According to HSE06 (relaxed in HSE06), hydrogen interstitial defect in a-In-Zn-O, In/Zn = 1/5 (mean over samples, Fermi level at the conduction band minimum, against ½H2) (remark: a learned potential made the glass; the activation energy is too high, to judge by measurements) has a ΔE$_{f}$(min) + ΔE$_{m}$(long-range) for charge state +1 of 0.10 eV.

According to B3LYP-D4/C-PCM, the transition state in the aqueous cleavage of the Ge-H bond of GeH(GeH3)2-H (a cluster model of germanium) by HF (no further explicit waters, etchant at 1 mol/L, direct path with no adduct; at this point: Ge-F forms, Ge-H breaks and H transfer) has a Ge–H(leaving group) distance of 1.919 angstrom, an unsigned wavenumber of the imaginary mode of 504 cm^-1, a length of the partially formed Ge-F bond of 2.412 angstrom and a ∠(forming bond, bond to LG) of 65 deg.

According to optB88-vdW//rev-vdW-DF2, cyclo[CCHCHCHCH](ads) → CHCHCHCHC(ads) on Ru(0001) (remark: not checked against measurements) has a reaction energy relative to isolated adsorbed species, without coadsorbate interactions of -0.84 eV.

At the optB88-vdW//rev-vdW-DF2 level, Mo(cyclo[C(CHCH3)CHCHCHCHCH])(PhEt) adsorbed on Mo(110) precovered with 9.1 O per nm² (1.75 nm² cell, PhEt: ethylbenzene) (remark: the same calculation in rev-vdW-DF2 missed its lab check on clean surfaces; it binds differently on the clean surface) shows a ΔΔE_ads vs. clean surface (positive = weaker binding) of 1.82 eV.

According to ωB97M-V//ωB97X-D3(BJ), gaseous P(iPr) (name: isopropylphosphorus) (remark: not checked against measurements) has an adiabatic ionization potential with rearrangement of the cation of 7.81 eV.

At the PBEsol level, F substituting for O in a stack of amorphous HfO$_{2}$ sandwiched between Ti$_{3}$AlC(001) electrodes (1.8 Å from the electrode's outer plane at interface 1, at a site bonded to 1 Al + 2 Hf, 7.2×10¹³ per cm²) (remark: one site in one model; includes a wider rearrangement of the stack; the oxide holds a little charge at the Fermi level; only its sign was checked against measurements) shows a shift of the metal/oxide barrier for electrons (positive toward higher effective work function) of -0.05 eV.

At the a mean-field microkinetic model on rev-vdW-DF2 (worse than guessing on published processes) level, thermal ALD of Rh on Rh(211) from Rh(C2H4)2Cp, then CH3OH (doses: 10 Pa for 2 s then 100 Pa for 10 s, with 5 s purges) (remark: this model missed its lab check; every site acts as a step edge in the model; the precursor already loosens a ligand as it lands; the model has no sink for the precursor's carbon, so any that stays limits growth; no growth of Rh, with solid C favoured; that may be false, as this functional puts deposition too far uphill) shows a net Rh gain per ALD cycle at a substrate temperature of 100 °C of 0.00 atoms/nm², a net Rh gain per ALD cycle at a substrate temperature of 200 °C of 0.00 atoms/nm², a net Rh gain per ALD cycle at a substrate temperature of 300 °C of 0.00 atoms/nm² and a net Rh gain per ALD cycle at a substrate temperature of 400 °C of 0.00 atoms/nm².

According to r2SCAN, an O atom (neighbours Zn at 2.08 Å (which has 4 O), In at 2.08 Å (5 O), In at 2.12 Å (4 O), Ga at 2.12 Å (5 O)) in amorphous InGaZnO$_{4}$ with a low mass density of 4.75 g cm⁻³ (defect-free, quenched sample 6) (remark: not checked against measurements; a learned potential made the glass) has an initial-state O 1s core-level shift (CLS) from the mean O binding energy in the defect-free film of 0.15 eV.

At the transition-state theory on r²SCAN+rVV10 level, the reaction Ru(tmm)(CO)3 → Ru(tmm)(CO)2* + CO (Ru(tmm)(CO)3 = tricarbonyl(trimethylenemethane)ruthenium) at a full inhibitor layer of butanal (bound by butanal + H* → C4H9O*; 3.0 per nm²), less one molecule per cell, on hydroxylated monoclinic ZrO2(-111), with 4.5 bridging OH per nm² (1.33 nm² cell, gas at 10 Pa) (remark: not checked against measurements; with estimated vibrations) shows a log₁₀ of the net reaction rate per surface site (s⁻¹) at 150 °C, side reactions ignored of -12.5, a log₁₀ of the net reaction rate per surface site (s⁻¹) at 250 °C, side reactions ignored of -10.4 and a log₁₀ of the net reaction rate per surface site (s⁻¹) at 350 °C, side reactions ignored of -8.9.

According to DD-PBE0 on HSE06 geometries, a defect pair of a missing C atom and C-site O in 4H-CSi in P6$_{3}$mc (4H polytype, charge -1, spin 1/2, on the hexagonal site of C and the quasi-cubic site of C, about Cs symmetry, nucleus: Si with 3 C at 1.90 to 1.97 Å and 1 Si at 2.42 Å, 2.42 Å from the atom with the most spin, mean of 2 alike) has a net spin within the atom's Voronoi cell of 0.110 electrons.

According to r2SCAN, an In atom (bonded to 6 O; to 5 O without the defect; 2.41 Å from the defect) at interstitial H (charge +1; as a hydroxyl; nearest metals In at 2.4 Å, In at 2.6 Å, Ga at 2.7 Å, In at 3.1 Å and In at 3.3 Å) in amorphous In-Ga-Zn oxide (In:Ga:Zn = 2:2:1) (remark: not checked against measurements; a learned potential made the glass; includes a lasting rearrangement of the glass; without the cell's charged background, about 0.2 eV higher per unit of positive charge; with the core hole its sign may differ) has an initial-state In 1s core-level shift (CLS) from the mean In binding energy in the defect-free film of 0.03 eV and an In 1s binding energy shift without final-state effects, relative to the same atom in the absence of the defect of 0.01 eV.

According to B3LYP-D4/C-PCM, the first transition state in the aqueous oxidation of the Ge-Si bond of Ge(SiH3)(OH)2-SiH3 (a cluster model of SiGe) by ClO⁻ (3 further explicit waters, etchant at 1 mol/L, multistep oxidation; at this point: Si-O forms) has a Ge–Si(leaving group) distance of 2.399 angstrom and an unsigned wavenumber of the imaginary mode of 45 cm^-1.

According to PBEsol on HSE06 geometries, a defect pair of a missing O atom and Hf-site Mg in m-HfO$_{2}$ (charge +1, spin 1/2, on the O site with 3 Hf at a mean 2.08 Å, about C1 symmetry, nucleus: O with 3 Hf at 2.04 to 2.17 Å, 2.58 Å from the atom with the most spin) (remark: this charge is never the stable one; the sign means little, as η is near 1) has a ¹⁷O nuclear quadrupole coupling e²Qq/h of 1.45 MHz.

According to B2GP-PLYP-D3(BJ)//ωB97X-D3(BJ), H-atom loss on electron ionization of gaseous AlH$_{2}$(AsH$_{3}$) (products: AlH(AsH$_{3}$)⁺ + H + 2 e⁻) (remark: not checked against measurements) has a 0 K thermochemical limit for the reaction of 9.19 eV.

At the ωB97M-V//ωB97X-D3(BJ) level, the gas-phase dissociative ionization e⁻ + WF2(NH2) → WF(NH2)⁺ + F + 2 e⁻ (remark: not checked against measurements; a ground state's spin is unsure) shows a 0 K thermochemical limit for the reaction of 13.31 eV.

According to rev-vdW-DF2, CH$_{3}$C(O)CC(CH$_{3}$)O adsorbed on Ru/Si-terminated CsCl-type RuSi(110) (remark: this method missed its lab check) has a formation energy w.r.t. CH$_{4}$(g) + H$_{2}$O(g) + H$_{2}$(g) of 4.67 eV.

At the HSE06-D3(BJ)//r²SCAN+rVV10 with a CCSD(T) cluster correction level, the etch step (*CH2)SiF2(CH3) + HCl(g) → *CH3 + SiClF2(CH3)(g) (HCl breaking the last Si-C back bond) on α-cristobalite SiO$_{2}$(101) surface with 4.9 single silanols/nm² (1.63 nm² cell) (remark: not checked against measurements) shows an adsorption energy of the pre-reaction complex (negative if exothermic) of -0.45 eV, a reaction energy from separated reactants to separated products of -0.54 eV, a reaction energy from separated reactants to adsorbed products of -1.00 eV and an E$_{des}$ of the gaseous product of 0.46 eV.

At the optB88-vdW//rev-vdW-DF2 level, adsorbed SiN(CH$_{3}$)$_{2}$ on W(110) (remark: the same calculation in rev-vdW-DF2 missed its lab check) shows a ΔE$_{f}$ [CH$_{4}$(g)/NH$_{3}$(g)/SiH$_{4}$(g)/H$_{2}$(g) reference] of -0.39 eV.

At the B2GP-PLYP-D3(BJ)//ωB97X-D3(BJ) level, the gas-phase ion-pair formation e⁻ + Hf(OMe)4(PH3) → Hf(OMe)3(PH3)⁺ + OCH3⁻ + e⁻ (remark: not checked against measurements) shows a 0 K thermochemical limit for the reaction of 7.95 eV.

According to PBE0-D3(BJ) on r²SCAN+rVV10 geometries, the reaction Si-CH3 + H2 → Si-H + CH4 of one molecule with one Si-CH3 bond in Si$_{27}$C$_{18}$O$_{45}$H$_{54}$ model of organosilicate glass (SiCOH) with a methyl-to-silicon ratio of 2:3 (lowest found in a search over such bonds) (remark: the same calculation in r2SCAN+rVV10 missed its lab check on reaction energies; the glass is a bond-switching model) has a reaction energy ΔE (from the isolated molecule and bare glass, byproduct released as gas, negative if favorable) of -0.20 eV.

According to optB88-vdW, atomic S adsorbed on bare C54-TiSi2(001) (coverage 0.64 per nm²) (remark: not checked against measurements; the thin slab distorts; the surface is metastable, as it has a lower form) has an energy of adsorption, negative when adsorption is favorable of -5.37 eV.

At the harmonic transition-state theory on RPBE//rev-vdW-DF2 level, the elementary step HCl_ad → Cl_ad + H_ad on the Ir(111) surface in the presence of 5.8 coadsorbed CO per nm² (1.03 nm² cell) (remark: the reactant is unbound in this method, so this means little) shows a log10(k$_{f}$/s⁻¹) at 200 °C of 9.3, a log10(k$_{f}$/s⁻¹) at 300 °C of 9.7 and a log10(k$_{f}$/s⁻¹) at 400 °C of 9.9.

As measured, Au2Y (I4/mmm) has a = 3.691, c = 8.959 Å (MoSi2 type). At the PBEsol level, Au$_{2}$Y in I4/mmm shows a length of lattice vector a of 3.681 angstrom and a cell parameter along the c axis of 8.944 angstrom.

At the DD-r²SCAN level, Cr on Al's site in alpha-Al2O3 in R-3c (net spin 4 μB at charge -1 and 5 μB at charge -2) shows a (-/2-) charge transition level above the VBM of 8.98 eV and a (-/2-) charge transition level below the CBM of 1.17 eV.

At the r²SCAN-D4//ωB97X-D3(BJ) level, the gas-phase dissociative electron attachment e⁻ + AlH2(NHtBu) → AlH2⁻ + NHtBu (remark: not checked against measurements) shows a 0 K thermochemical limit for the reaction of 3.17 eV.

According to PBE0-D3(BJ), the gas-phase reaction Ag(OEt) → AgH + MeCHO (remark: not checked against measurements) has a reaction enthalpy ΔH$_{r}$ at T = 298 K of 26.6 kJ/mol and a reaction entropy at 298 K and 1 bar of 139 J/(mol K).

According to HSE06 on r²SCAN geometries, a hydroxyl's H at interstitial H (charge -1; with two electrons trapped on metals) in amorphous ternary oxide containing indium and gallium in a mole ratio of 3 to 1 (remark: such values missed their lab check, which had only other elements; a learned potential made the glass; most sites may ionize in a larger cell; some sites aren't minima in HSE06; some sites include a lasting rearrangement of the glass; most sites are probably less stable than at charge +1) has a magnitude of the ²H NQCC C_Q, 15-site average of 0.243 MHz, a ²H C_Q magnitude (min. of 15 sites) of 0.096 MHz, an upper end of the range of ²H C_Q magnitudes at 15 sites of 0.302 MHz, a variability (1 SD) in the magnitude of the ²H QCC (C_Q) across 15 sites of 0.057 MHz, a size of the quadrupole coupling C_Q of ²H (mean over the 6 sites where its O is bonded to 2 In) of 0.266 MHz and a size of the quadrupole coupling C_Q of ²H (mean over the 5 sites where its O is bonded to 3 In) of 0.197 MHz.

At the HSE06 level, tetragonal (P42/nmc) ZrO2 with Nb on 6.25% of the cation sites and N on 3.12% of the anion sites (stress-free, one quasi-random Zr30Nb2O62N2 cell) (remark: not checked against measurements) shows a shortest cell edge in the pseudocubic setting of 5.074 angstrom, an intermediate pseudocubic lattice constant of 5.075 angstrom and a max(a$_{pc}$, b$_{pc}$, c$_{pc}$) of 5.215 angstrom.

At the ωB97M-V//ωB97X-D3(BJ) level, gas-phase elimination of an atomic hydrogen anion from YH$_{3}$⁻ to leave YH$_{2}$ (remark: not checked against measurements) shows an E$_{diss}$ at 0 K of 3.07 eV.

At the scalar-relativistic r²SCAN level, the N–Pd pair (neutral atoms, isolated) (lowest electronic state found, positive if the Pd end is positive) shows a μ at 1.6 Å separation of 2.43 D.

According to r²SCAN+rVV10, the reaction Si-CH3 + H2 → Si-H + CH4 of one molecule with one Si-CH3 bond in hydrogenated amorphous silicon carbonitride (SiCN:H) with 39% H (modelled as Si36N22C28H54) (at one 1.86 Å bond picked for a low transition state, with the attacked Si bonded to 3 N and 1 C, and the leaving C to 3 H and 1 Si at angles of 109°, 112° and 113° to the bond, at the transition state) (remark: the glass is a bond-switching model; other bonds change too) has an imaginary frequency (rest of the glass fixed) of 1211 cm^-1, an internuclear distance r between the attacked silicon and the leaving carbon of 2.16 angstrom, a Si–H distance (attacked atom to the molecule's attacking atom) of 1.64 angstrom, a distance between the attacking H of the molecule and the transferred H of 1.14 angstrom and a distance between the leaving-group carbon and the transferring hydrogen of 1.36 angstrom.

According to rev-vdW-DF2//r²SCAN+rVV10, the reaction Ge-H* + PH3 → Ge-PH2* + H2 on Si0.5Ge0.5(100)-(2×1), with one H on each dimer atom (1.22 nm² cell) (remark: not checked against measurements; one random arrangement of the alloy) has a ΔE$_{r}$ for forming the adsorbed products from the non-interacting reactants of -0.40 eV, a reaction energy from the separated reactants to the separated products of -0.36 eV and a ΔE$_{des}$ (gaseous product) of 0.04 eV.